{"compound": "γ-InSe", "space_group": "No. 160", "system": "-1% axial strain in the [1-100] direction", "method": "r2SCAN+D3(BJ)", "volume [Å³ per atom]": 29}
{"compound": "CoNiCu4Al4", "space_group": "Cm", "system": "-0.5% uniaxial strain along [001]", "method": "PET-OMat-S (machine-learned potential)", "energy relative to the unstrained cell [meV/atom]": 0.102, "uniaxial stress, positive in tension [GPa]": -0.497}